According to r2SCAN+SOC, rhombohedral K3Cu3P2 [R-3m, #166] (remark: The undoped crystal's own electrons and holes change the coefficient by 10 μV/K or more up to 10¹⁸ per cm³ at 900 K, and the second set's often at heavier doping and lower temperature too. Those values hang on the gap, and on giving electrons and holes the same relaxation time. r2SCAN usually makes a gap too narrow. HSE06 gives these bands a gap of 2.08 eV) has a undoped conductivity over relaxation time (900 K) of 0.0026 ×10¹⁸ per Ω m s. At the r2SCAN+SOC level, Ag2GeO3 [P212121] (remark: The undoped crystal's own electrons and holes change the coefficient by 10 μV/K or more up to 10¹⁹ per cm³ at 600 K and up to 10²⁰ at 900 K, and the second set's often at heavier doping and lower temperature too. Those values, of which some even have their sign reversed, hang on the gap, and on giving electrons and holes the same relaxation time. r2SCAN usually makes a gap too narrow. HSE06 gives these bands a gap of 1.29 eV) shows a undoped conductivity over relaxation time (300 K) of 0.00077 ×10¹⁸ per Ω m s, a undoped conductivity over relaxation time (600 K) of 0.13 ×10¹⁸ per Ω m s and a undoped conductivity over relaxation time (900 K) of 0.96 ×10¹⁸ per Ω m s. According to HSE06+SOC, LaAs2 [P21/c] has a undoped conductivity over relaxation time (300 K) of 0.0016 ×10¹⁸ per Ω m s, a undoped conductivity over relaxation time (600 K) of 0.16 ×10¹⁸ per Ω m s and a undoped conductivity over relaxation time (900 K) of 0.96 ×10¹⁸ per Ω m s. According to r2SCAN+SOC, monoclinic BaPt4As6 [C2/c, #15] (remark: The undoped crystal's own electrons and holes change the coefficient by 10 μV/K or more up to 10¹⁸ per cm³ at 600 K and up to 10¹⁹ at 900 K, and the second set's often at heavier doping and lower temperature too. Those values, of which some even have their sign reversed, hang on the gap, and on giving electrons and holes the same relaxation time. r2SCAN usually makes a gap too narrow. HSE06 gives these bands a gap of 0.64 eV) has a undoped conductivity over relaxation time (best conducting, 300 K) of 0.00055 ×10¹⁸ per Ω m s, a undoped conductivity over relaxation time (best conducting, 600 K) of 0.12 ×10¹⁸ per Ω m s, a undoped conductivity over relaxation time (best conducting, 900 K) of 0.93 ×10¹⁸ per Ω m s, a undoped conductivity over relaxation time (second, 300 K) of 0.00040 ×10¹⁸ per Ω m s, a undoped conductivity over relaxation time (second, 600 K) of 0.087 ×10¹⁸ per Ω m s and a undoped conductivity over relaxation time (second, 900 K) of 0.69 ×10¹⁸ per Ω m s.